Q: What does PBEsol on HSE06 geometries give for the N_{i}–Sc_{Al} complex in 2H-aluminum nitride (charge +2, spin 1/2, about Cs symmetry, nucleus: N with 1 N at 1.18 Å, 1 Al at 1.93 Å and 1 Sc at 2.34 Å, part of the defect and with the most spin, mean of 2 alike)?
A: The ¹⁴N isotropic hyperfine coupling constant is 9.62 MHz, the ¹⁴N anisotropic hyperfine constant b (A∥ = a + 2b) is 19.9 MHz, the ¹⁴N nuclear quadrupole coupling constant is 4.26 MHz and the spin-up minus spin-down electron count in the atom's Voronoi cell is 0.368 electrons.

Task: estimate the r2SCAN on HSE06 geometries result for the N_{O}–Al_{Si} complex in sinoite (disilicon dinitride oxide) (charge 0, spin 1, about C1 symmetry, nucleus: N with 2 Si at 1.69 Å and 1 Al at 1.79 Å, 2.89 Å from the atom with the most spin, mean of 2 alike) (remark: in a test radical the isotropic part was over 25% off the all-electron value).
Answer: ¹⁴N isotropic hyperfine coupling constant 4.36 MHz and ¹⁴N anisotropic hyperfine constant b (A∥ = a + 2b) 1.92 MHz

Q: What does DD-PBE0 on HSE06 geometries give for the V_{Ga}–Sn_{Ga} complex in wurtzite gallium nitride (charge +1, spin 3/2, about Cs symmetry, nucleus: N with 3 Ga at 1.93 to 1.94 Å, with the most spin, mean of 2 alike) (remark: the ground state is unsure)?
A: The ¹⁴N isotropic hyperfine coupling constant is 10.9 MHz, the ¹⁴N anisotropic hyperfine constant b (A∥ = a + 2b) is 12.7 MHz, the ¹⁴N nuclear quadrupole coupling constant is 4.17 MHz and the spin-up minus spin-down electron count in the atom's Voronoi cell is 0.843 electrons.

Task: estimate the HSE result for the Mg_{B}–Be_{B} complex in c-boron nitride (charge -1, spin 1/2, about Cs symmetry, nucleus: N with 2 B at 1.49 Å, 1 Be at 1.64 Å and 1 Mg at 1.85 Å, with the most spin).
Answer: ¹⁴N isotropic hyperfine coupling constant 30.4 MHz, ¹⁴N anisotropic hyperfine constant b (A∥ = a + 2b) 31.0 MHz, ¹⁴N nuclear quadrupole coupling constant 3.07 MHz, η 0.82, spin-up minus spin-down electron count in the atom's Voronoi cell 0.556 electrons and Ns↑ − Ns↓ in the atom's PAW sphere 0.018 electrons

Q: What does HSE give for the point defect Hg_{Si} in beta-silicon nitride (charge -3, spin 1/2, about Cs symmetry, nucleus: N with 3 Si at 1.74 to 1.75 Å, 3.33 Å from the atom with the most spin, mean of 2 alike) (remark: this charge is never the stable one)?
A: The ¹⁴N isotropic hyperfine coupling constant is 3.53 MHz, the ¹⁴N anisotropic hyperfine constant b (A∥ = a + 2b) is 0.94 MHz, the ¹⁴N nuclear quadrupole coupling constant is -2.44 MHz, the η is 0.05, the spin-up minus spin-down electron count in the atom's Voronoi cell is 0.028 electrons and the Ns↑ − Ns↓ in the atom's PAW sphere is 0.001 electrons.